- Cd4MgTe5 (Imm2): GW (G0W0@r²SCAN) calculated minimum direct band gap 1.952 eV
- ordered In0.25Ga0.75As0.5Sb0.5 (Amm2): PET-OMAD-S (machine-learned potential) VRH shear modulus G 28.83 GPa, E_VRH 73.12 GPa, Poisson's ratio (Hill) 0.268, Vickers hardness (empirical model) 4.354 GPa, aggregate compressional wave velocity VP 4.060 km/s, transverse sound velocity vt of the polycrystalline aggregate 2.286 km/s
- ordered Mg0.25Zn0.75Te (P-4m2): HSE06 mean atomic volume 30.2 A^3/atom
- C1 N1 Ta2 Zr2 (P3m1): PBEsol electronic DOS in a window of about ±0.2 eV centered on the Fermi energy 0.613 states/eV per atom, VRH shear modulus G 65.21 GPa, E_VRH 176.7 GPa, single-crystal elastic constant C11 377.6 GPa, single-crystal elastic constant C12 128.9 GPa, single-crystal elastic constant C13 110.8 GPa
- SrAuAl3 intermetallic (I4mm): r2SCAN e-ph resistivity at 300 K (I ∥ ab) 12.38 μΩ cm, ρph(300 K) along c 13.56 μΩ cm, electron-phonon coupling constant λ 0.335, electron MFP at 300 K 11.48 nm
- Ag2Ru5 intermetallic (I4/mmm): N12 electronic DOS in a window of about ±0.2 eV centered on the Fermi energy 1.090 states/eV per atom
- Cl1 Co1 O6 Sr1 (P312): PBEsol mean atomic volume 11.6 A^3/atom
- ordered In0.8Al0.2As0.6Sb0.4 (R3m): PBEsol single-crystal elastic constant C33 97.71 GPa, single-crystal elastic constant C44 21.92 GPa, Poisson's ratio (Hill) 0.296, Vickers hardness (empirical model) 3.658 GPa, aggregate compressional wave velocity VP 3.949 km/s, transverse sound velocity vt of the polycrystalline aggregate 2.126 km/s
- FeNi5Ga2 intermetallic (I4/mmm): PBEsol calculated energy band gap 0.00 eV
- Ba3Sr3As2PBr3 (Cm), +2.4% biaxial strain in the (010) plane: PBEsol (remark: doubtful) relative permittivity εr (electronic contribution, averaged over directions) 5.923, isotropically averaged refractive index n(λ → ∞) 2.434
- Ru3Si2 (P-3m1): PET-OMAD-S (machine-learned potential) single-crystal elastic constant C44 63.24 GPa, Poisson's ratio (Hill) 0.358, aggregate compressional wave velocity VP 5.958 km/s, transverse sound velocity vt of the polycrystalline aggregate 2.800 km/s, ΘD (elastic) 392.1 K
- sodium silver chloride Na4AgCl5 (R-3m): SevenNet-l3i5 (machine-learned potential) (remark: without LO-TO splitting) highest-frequency Γ mode without LO–TO splitting 215 cm⁻¹